gaseous Mo(tBu)F5⁻, doublet, anion of: (tert-butyl)pentafluoromolybdenum by ωB97X-D3(BJ) → lowest spin population on an individual fluorine atom from Hirshfeld analysis 0.03, highest fluorine atomic spin population (Hirshfeld) 0.04
gaseous SOF4⁺, doublet, cation of: thionyl tetrafluoride by ωB97X-D3(BJ) → lowest spin population on an individual fluorine atom from Hirshfeld analysis 0.00, highest fluorine atomic spin population (Hirshfeld) 0.07
gaseous MoF3Cl2, name: dichlorotrifluoromolybdenum by ωB97X-D3(BJ) → lowest spin population on an individual fluorine atom from Hirshfeld analysis 0.00, highest fluorine atomic spin population (Hirshfeld) 0.08, lowest spin population on an individual chlorine atom from Hirshfeld analysis 0.07, highest chlorine atomic spin population (Hirshfeld) 0.09
gaseous MoHF5⁻, doublet, anion of: pentafluorohydridomolybdenum by ωB97X-D3(BJ) → lowest spin population on an individual fluorine atom from Hirshfeld analysis -0.01, highest fluorine atomic spin population (Hirshfeld) 0.07
gaseous MoMeF3⁺, doublet, cation of: trifluoro(methyl)molybdenum by ωB97X-D3(BJ) → lowest spin population on an individual fluorine atom from Hirshfeld analysis 0.01, highest fluorine atomic spin population (Hirshfeld) 0.06
gaseous RuOF3, name: trifluorooxoruthenium by ωB97X-D3(BJ) → lowest spin population on an individual fluorine atom from Hirshfeld analysis 0.03, highest fluorine atomic spin population (Hirshfeld) 0.06
gaseous MoSF4⁺, doublet, rearranged, cation of: tetrafluorosulfidomolybdenum by ωB97X-D3(BJ) → lowest spin population on an individual fluorine atom from Hirshfeld analysis 0.02, highest fluorine atomic spin population (Hirshfeld) 0.12
gaseous RhOF2⁻, triplet, anion of: difluorooxorhodium by ωB97X-D3(BJ) → lowest spin population on an individual fluorine atom from Hirshfeld analysis 0.03, highest fluorine atomic spin population (Hirshfeld) 0.10
gaseous SbHF2⁺, doublet, rearranged, cation of: difluorohydridoantimony by ωB97X-D3(BJ) → lowest spin population on an individual fluorine atom from Hirshfeld analysis 0.02, highest fluorine atomic spin population (Hirshfeld) 0.06
gaseous Ti(MeCp)F3⁻, doublet, anion of: trifluoro(methylcyclopentadienyl)titanium by ωB97X-D3(BJ) → lowest spin population on an individual fluorine atom from Hirshfeld analysis 0.01, highest fluorine atomic spin population (Hirshfeld) 0.04
gaseous CrOF3, name: trifluorooxochromium by ωB97X-D3(BJ) → lowest spin population on an individual fluorine atom from Hirshfeld analysis 0.04, highest fluorine atomic spin population (Hirshfeld) 0.07